{"compound": "HoCr6Ge6 (holmium chromium germanide)", "space_group": "P6/mmm, no. 191", "system": "Si_Ge center (site 2 of 3), doped with 5.56% silicon", "method": "DFT (PBEsol)", "remark": "doubtful", "density of states within about 0.4 eV of the Fermi energy [states/eV per atom]": 1.065}
{"compound": "intermetallic MgPt4Ni4", "space_group": "I4/mmm, no. 139", "method": "vdW-DF2", "density of states within about 0.4 eV of the Fermi energy [states/eV per atom]": 1.446, "DOS spin polarization near EF [%]": -28.59, "maximum site-projected spin moment [μB]": 0.506}
{"compound": "Al2 Ir2 Mn1 Ni1 Ti2", "space_group": "P-4m2, no. 115", "system": "Pt_Ni center, substituted fraction x = 1/4", "method": "r2SCAN+SOC", "density of states within about 0.4 eV of the Fermi energy [states/eV per atom]": 0.365}
{"compound": "Ti8Si2C3N", "space_group": "Cm", "method": "DFT (r2SCAN)", "density of states within about 0.4 eV of the Fermi energy [states/eV per atom]": 0.441, "enthalpy of mixing ΔH_mix from the Cmcm end members Ti4SiN2 and Ti4SiC2 [meV/atom]": -7.064}
{"compound": "Ca4PdIn", "space_group": "C2/c", "method": "r2SCAN+rVV10", "density of states within about 0.4 eV of the Fermi energy [states/eV per atom]": 0.619}
{"compound": "Mo2C", "space_group": "P-31m", "system": "Hf substituting for Mo, 1 in 18", "method": "r2SCAN-L", "density of states within about 0.4 eV of the Fermi energy [states/eV per atom]": 0.625}
{"compound": "S2 Se1 Te3 Ti3", "space_group": "R3, no. 146", "method": "SCAN", "density of states within about 0.4 eV of the Fermi energy [states/eV per atom]": 0.467}
{"compound": "intermetallic V7Al", "space_group": "R-3m, no. 166", "system": "Zn_Al center, substituted fraction x = 1/4", "method": "DFT (PBEsol)", "density of states within about 0.4 eV of the Fermi energy [states/eV per atom]": 1.284}
{"compound": "LaYRh4Si4 (lanthanum yttrium rhodium silicide)", "space_group": "Cmmm, no. 65", "system": "Ni_Si center (site 1 of 2), substituted fraction x = 1/12", "method": "DFT (r2SCAN)", "density of states within about 0.4 eV of the Fermi energy [states/eV per atom]": 0.455}
{"compound": "intermetallic TiNi2Al5", "space_group": "I4/mmm, no. 139", "method": "r2SCAN+rVV10", "density of states within about 0.4 eV of the Fermi energy [states/eV per atom]": 0.316}
{"compound": "CoNi2Sb", "space_group": "P4/mmm", "system": "Sn substituting for Sb, 25% Sn", "method": "DFT (r2SCAN)", "density of states within about 0.4 eV of the Fermi energy [states/eV per atom]": 0.881}
{"compound": "intermetallic Pd3Ni", "space_group": "C2/m, no. 12", "system": "Fe_Pd center (site 1 of 3), substituted fraction x = 1/24", "method": "DFT (r2SCAN)", "density of states within about 0.4 eV of the Fermi energy [states/eV per atom]": 1.006, "DOS spin polarization near EF [%]": -52.07, "net spin magnetic moment per cell [μB]": 18.77, "maximum site-projected spin moment [μB]": 3.438}
{"compound": "intermetallic Mg4RhAu2Ag", "space_group": "R-3m, no. 166", "system": "Rh_Mg^0 center (next to 3 Ag, 4 Au, 6 Mg and 1 Rh), 32-site supercell", "method": "BEEF-vdW", "density of states within about 0.4 eV of the Fermi energy [states/eV per atom]": 0.394}
{"compound": "intermetallic CaCuSn", "space_group": "Pnma, no. 62", "method": "DFT (PBEsol)", "density of states within about 0.4 eV of the Fermi energy [states/eV per atom]": 0.419}
{"compound": "rutile-type RuO2", "method": "MS2", "density of states within about 0.4 eV of the Fermi energy [states/eV per atom]": 0.506}
{"compound": "Hf2Ge (hafnium germanide)", "space_group": "I4/mcm, no. 140", "method": "vdW-DF3-opt2", "density of states within about 0.4 eV of the Fermi energy [states/eV per atom]": 0.454}